{"formula": "3C-SiC (space group F-43m) with 0.926% of the C atoms replaced by B (4.5×10²⁰ cm⁻³)", "case": "neutral dopants in a periodic supercell, undoped r2SCAN lattice parameters", "xc": "DFT (r2SCAN)", "remark": "not checked against measurements", "mean normal strain (εxx + εyy + εzz)/3 on freeing the cell [%]": 0.073, "(Δa/a)/N_dopant [Å^3]": 1.64, "calculated shift in band-gap energy when only the dopants' lattice strain is included [eV]": 0.001}
{"formula": "t-Hf0.5Zr0.5O2 (110) slab in vacuum (P42/nmc, 4 cation layers)", "case": "2 H2O adsorbed on each side of the slab per 26 Å² cell, Hf and Zr on alternating planes, indexed to a 3.6 × 3.6 × 5.2 Å bulk cell", "xc": "r²SCAN+rVV10", "remark": "this method missed its lab check; the bare film was held to its symmetry", "total-energy change on adsorption per H2O added to the pristine slab (negative if stabilizing) [eV]": -2.163}
{"formula": "amorphous In-Ga-Zn-O (In:Ga:Zn = 2:2:1)", "case": "Zn atom (bonded to 5 O; to 6 O without the defect; 2.67 Å from the defect) at interstitial H (charge -1; as a hydroxyl; nearest metals Zn at 2.3 Å, Zn at 2.4 Å, Ga at 2.7 Å, Zn at 2.7 Å and Ga at 2.7 Å)", "xc": "DFT (r2SCAN)", "remark": "not checked against measurements; a learned potential made the glass; the structure isn't a minimum in HSE06; metals trap two of the electrons, and in HSE06 such forms are almost never as stable as charge +1; without the cell's charged background, about 0.2 eV higher per unit of positive charge; with the core hole its sign may differ", "Zn 1s binding energy shift in the initial-state approximation, relative to the Zn mean in the pristine film [eV]": 0.19, "Zn 1s binding energy shift without final-state effects, relative to the same atom in the absence of the defect [eV]": 0.27}
{"formula": "the gas-phase dissociative electron attachment e⁻ + IrMeF → IrMe + F⁻", "xc": "ωB97M-V//ωB97X-D3(BJ)", "remark": "not checked against measurements; a ground state's spin is unsure", "thermochemical onset at 0 K [eV]": 0.74}
{"formula": "diamond cubic elemental silicon", "sg": "Fd-3m", "case": "Mn substitutional, q = -2, S = 5/2, approximately Td symmetry", "xc": "r²SCAN on HSE06 geometries", "N↑ − N↓ summed over all Mn atoms [electrons]": 4.34, "N↑ − N↓ summed over all Si atoms [electrons]": 0.66}
{"formula": "amorphous In-Ga-Zn oxide (In:Ga:Zn = 1:1:2)", "case": "O atom (neighbours Ga at 1.87 Å (which has 3 O), Zn at 1.95 Å (4 O), Zn at 2.07 Å (4 O), In at 2.31 Å (6 O); 3.16 Å from the defect) at an O vacancy (charge +1; the missing O was bonded to 1 Ga and 2 Zn; nearest metals Ga at 1.8 Å, Zn at 2.0 Å, Zn at 2.4 Å, Zn at 3.5 Å and Zn at 3.7 Å)", "xc": "DFT (r2SCAN)", "remark": "not checked against measurements; a learned potential made the glass; this form is never the stable one in HSE06", "isotropic ¹⁷O hyperfine constant a_iso [MHz]": -42.8, "¹⁷O hyperfine coupling Axx (smallest-magnitude principal value) [MHz]": -32.4, "intermediate-magnitude principal value of the ¹⁷O hyperfine tensor [MHz]": -32.7, "largest-magnitude principal value of the ¹⁷O hyperfine tensor [MHz]": -63.3}
{"formula": "InGaZnO4 in the amorphous state", "case": "O atom (neighbours Ga at 1.89 Å (which has 4 O), Ga at 2.05 Å (5 O), In at 2.32 Å (5 O), In at 2.35 Å (5 O); 2.8 Å from the defect) at an O vacancy (charge 0; the missing O was bonded to 3 In and 1 Zn; nearest metals Zn at 1.6 Å, In at 1.6 Å, In at 2.3 Å, In at 2.5 Å and Ga at 3.6 Å), broadened by 1 eV, energy scale aligned to the experimental peak of ZnO", "xc": "LAK with a full core hole on r²SCAN geometries", "remark": "such values missed their lab check; a learned potential made the glass", "oxygen K-edge photoabsorption onset (defined by σ reaching 0.25 Mb) [eV]": 531.71, "spectral centroid Ec of the oxygen K-edge absorption in the range 528 to 548 eV [eV]": 538.47, "E_peak (O K-edge XAS, peak 1 of 2) [eV]": 535.1, "O K-edge NEXAFS peak energy (2nd peak out of 2) [eV]": 537.8}
{"formula": "gaseous HfCp2Me2", "case": "name: bis(cyclopentadienyl)dimethylhafnium", "xc": "ωB97M-V without VV10//ωB97X-D3(BJ)", "remark": "not checked against measurements", "static isotropic electronic polarizability α_iso [Å^3]": 24.6}
{"formula": "vacancy-compensated Y-doped ZrO2 (monoclinic, P21/c) with 6.25% Y on cation sites and 1.56% vacancies on O sites", "case": "+1% biaxial strain relative to the polar phase's (001) plane, lowest-energy orientation for this phase, one Zr30Y2O63 SQS cell", "xc": "r²SCAN+rVV10", "mass density ρ [g/cm³]": 5.717, "effective IR-active phonon frequency [1/cm]": 337}
{"formula": "tungsten atom replacing aluminum at the Σ3 [1-10](112) symmetric tilt grain boundary in RuAl of CsCl type", "case": "one impurity atom per 0.87 nm²", "xc": "DFT (r2SCAN)", "remark": "not checked against measurements; the host has moments that may be an artifact", "minimum segregation energy over all sites, relative to a substitutional site in bulk RuAl (negative if bound) [eV]": -0.26}
{"formula": "Ge–O bond cleavage in GeF3-OSiH3 (a cluster model of SiGe oxide) by aqueous HF2⁻", "case": "associative pathway, 3 additional explicit waters, etchant concentration 1 mol/L", "xc": "LC-ωPBE-D3(BJ)/SMD//B3LYP-D4", "remark": "this method missed its lab check", "Δ‡G at 25 °C (greatest increase from the reactants or any preceding local minimum) [kJ/mol]": 48.8, "common logarithm of the transition-state theory (TST) rate per bond per second in 1 molar etchant at 25 °C": 4.2}
{"formula": "aqueous etch step in which acid hydrolysis with H3O⁺ breaks the Si-N bond of SiF2-NH in silicon nitride modeled as the ring cluster SiF2NH(SiH2NH)2", "case": "associative pathway, 3 additional explicit waters, etchant concentration 1 mol/L", "xc": "ωB97M-V/SMD//B3LYP-D4", "remark": "this method missed its lab check; ωB97M-V's Si-N barriers are far below those from measured etch rates", "Δ‡G at 25 °C (greatest increase from the reactants or any preceding local minimum) [kJ/mol]": 58.4, "common logarithm of the transition-state theory (TST) rate per bond per second in 1 molar etchant at 25 °C": 2.6, "log10 k_Eyring (second order, per bond, k in L mol⁻¹ s⁻¹, dilute limit, 25 °C)": 2.6}
{"formula": "an O vacancy near the interface of amorphous HfO2 on amorphous InGaZnO4", "case": "2.6 Å into the amorphous InGaZnO4 from interface 2, total charge +2, reaction: H in the O vacancy + H on a nearby anion → the vacancy + H2", "xc": "hybrid DFT (HSE06)", "remark": "one path at one site in one model; the H2 is bound to the site; a doubtful saddle; no saddle lies above both ends; not checked against measurements", "forward energy barrier [eV]": 1.70}
{"formula": "amorphous HfO2 with 6.7 OH/nm²", "case": "reaction O-H* + HfCp2Cl2 → O-Hf(C5H5)2Cl* + HCl (HfCp2Cl2 = dichlorobis(cyclopentadienyl)hafnium), A = 1.19 nm² per cell", "xc": "rev-vdW-DF2//r²SCAN+rVV10", "remark": "r2SCAN+rVV10 missed its lab check on barriers; one patch of a glass that a learned potential made", "ETS − EIS, with the adsorbed state as initial state (IS) [eV]": 0.83, "transition-state level, with the zero of energy at the separated reactants [eV]": -0.34}
{"formula": "the reaction Ru(EtCp)(dmpd)* → Ru(dmpd)* + (EtCp)* on Ru(0001) precovered with 0.6 dmpd per nm²", "case": "1.59 nm² cell, dmpd: 2,4-dimethylpentadienyl", "xc": "harmonic transition-state theory on r²SCAN+rVV10//rev-vdW-DF2", "remark": "the same calculation in rev-vdW-DF2 missed its lab check on clean surfaces' barriers; any barrier to entering the layer is left out; DFT didn't follow the whole path; the saddle is mainly another motion than the bond's breaking; may be too fast, as any rise to the separated fragments isn't counted", "log10 of the reactive sticking coefficient at 300 °C, neglecting site blocking by the layer": -1.5}
{"formula": "m-phase Hf0.5Zr0.5O2 (P21/c) containing yttrium at 6.25% and tantalum at 6.25% of all cations", "case": "0% biaxial strain relative to the polar phase's (001) plane, lowest-energy orientation for this phase, one Hf14Zr14Y2Ta2O64 SQS cell", "xc": "DFT (LDA)", "remark": "not checked against measurements", "shortest pseudocubic lattice parameter [Å]": 5.007, "length of the middle pseudocubic axis [Å]": 5.202, "longest pseudocubic lattice parameter [Å]": 5.225}
{"formula": "gas-phase dissociative ionization e⁻ + MgCp(SMe) → MgCp + SMe⁺ + 2 e⁻", "xc": "PBE0-D3(BJ)//ωB97X-D3(BJ)", "remark": "not checked against measurements", "thermochemical onset at 0 K [eV]": 12.25}
{"formula": "wz-AlN:Mg,Mo with 6.25% Mg and 2.08% Mo as percentages of all cation sites", "case": "fully relaxed, single Al44Mg3MoN48 SQS", "xc": "r²SCAN+rVV10", "V per cation [Å^3]": 21.14, "lattice constant ratio (c/a)": 1.593, "average internal parameter u": 0.3833}
{"formula": "HBr-adsorbed bixbyite In2O3(111) (0.6 HBr/nm², initially bare)", "case": "surface area of 1.78 nm² per cell", "xc": "r²SCAN+rVV10", "remark": "from a provisional projection", "average O-In back-bond ICOHP before surface modification (bonds that stay intact, surface O that receives 1 added H) [eV]": -4.13, "average O-In back-bond ICOHP after surface modification (unbroken bonds, surface O with 1 added H) [eV]": -2.62}
{"formula": "Ba3Ga2Al3", "sg": "P63/mmc", "case": "structure optimized with r2SCAN", "xc": "r²SCAN + spin-orbit coupling + Boltzmann transport with a constant relaxation time", "remark": "the same calculation in r2SCAN missed its lab check on Hall coefficients for a constant mean free path; a component's sign depends on the scattering that is assumed", "295 K ordinary Hall coeff. (low field, B along a, − for electrons, + for holes) [×10⁻¹⁰ m³/C]": 5.91, "initial slope dρ_H/dB of the ordinary Hall resistivity at 295 K for B ∥ c (negative if electron-like) [×10⁻¹⁰ m³/C]": -6.82, "orientationally averaged weak-field ordinary Hall coefficient at 295 K [×10⁻¹⁰ m³/C]": 1.67}
{"formula": "wurtzite GaN doped with 16.7% Gd on the cation sites", "case": "(0001) layer, -3% biaxial strain, one quasi-random Ga40Gd8N48 structure, lowest polarization-inversion path found with no constraint on the path, 48 formula units", "xc": "r²SCAN+rVV10", "remark": "not checked against measurements", "polarization reversal barrier [meV per formula unit]": 99.3}
{"formula": "silanol-terminated SiO2 (α-cristobalite, (101) face) with 4.9 single ≡Si–OH sites per nm²", "case": "N atom (in C6H16MoN3; bonded to H and Mo; accepting an H bond from O) of the adsorbed product of the step O-Mo(NtBu)2(NMe2)* → O-Mo(NtBu)(NMe2)(NH)* + Me2C=CH2 (earlier: Mo(NtBu)2(NMe2)2 binds at O-H and loses NMe2 as HNMe2), coverage 0.61 × 10¹⁴ cm⁻²", "xc": "r²SCAN ΔSCF on r²SCAN+rVV10 geometries", "remark": "its lab check passed, but had no case like this; the product may have lower forms", "N 1s XPS peak position on a binding-energy scale zeroed at the adsorbate-free surface's vacuum level and calibrated with one measured line [eV]": 402.86}
{"formula": "Ga dangling bond (backed by three As) with Si in place of the Ga near the interface of Al2O3 on In0.5Ga0.5As(110)", "case": "In0.5Ga0.5As side of interface 2, the lower (110) face of In0.5Ga0.5As against Al2O3, 0.8 Å in", "xc": "TASK", "remark": "one site in one model; the same calculation in HSE06 missed its lab check", "thermodynamic charge-state transition energy (+1/0) from the valence band top of In0.5Ga0.5As [eV]": 0.51}
{"formula": "gaseous HfH(NMe2)", "case": "name: (dimethylamido)hydridohafnium", "xc": "PBE0-D3(BJ)//ωB97X-D3(BJ)", "remark": "not checked against measurements; the spin-orbit correction may lower a closed shell slightly too much", "vertical IP [eV]": 6.42, "adiabatic IP [eV]": 6.17, "electron affinity at the fixed neutral geometry [eV]": 0.17, "electron affinity (adiabatic) [eV]": 0.24}